| formula | space group | system | functional | result |
|---|---|---|---|---|
| (100)-oriented Sn₃Ge₄ surface | No. 12 | 14.1 Å film, hydrogen-capped | r²SCAN | E_vac − E_CBM 4.22 eV |
| Cu2C2N2SeS | Pm | - | GGA-PBEsol | directionally averaged hole effective mass (harmonic mean) 0.558 m₀ |